Computed values

compound & space group & case & method & result \\
\hline
Pt$_{2}$PI & #115 & - & r²SCAN, with independent particles & k (film, λ = 193 nm) 1.96; film n at 193 nm 1.76 \\
A7 elemental antimony & - & - & rev-vdW-DF2 & magnetization M 0.00 μB per atom \\
lutetium scandium oxide & #185 & - & PBE0 & calculated smallest direct band-gap energy E$_{g}$,dir 5.49 eV; calculated energy gap including spin-orbit interaction 5.47 eV; crystallographic density D$_{x}$ 6.87 g cm⁻³; decomposition energy ΔE$_{d}$ (compound minus competing phases) 43 meV per atom \\
Co$_{5}$Pt & #65 & double counting: fixed, bands: r2scan, kelvin: 600 & r²SCAN+DMFT at 600 K with a fixed double counting, paramagnetic, with an assumed rate for phonons & DMFT resistivity at 600 K 23 μΩ-cm \\
KSbS$_{2}$ & #15 & (010) face & r²SCAN+rVV10 & surface formation energy 0.26 J m⁻² \\
Re$_{3}$Os$_{4}$Pt & #187 & - & r²SCAN & crystallographic density D$_{x}$ 21.95 g cm⁻³; decomposition energy ΔE$_{d}$ (compound minus competing phases) 25 meV per atom; E$_{coh}$ 7.71 eV per atom; density of states at the Fermi level 0.38 per eV per atom \\
Ag$_{5}$InSn & #15 & (110) face & r²SCAN & surface formation energy 0.76 J m⁻² \\
Cs4NbInP4 & I222 & - & HSE06 & mean atomic volume 36.4 Å3/atom \\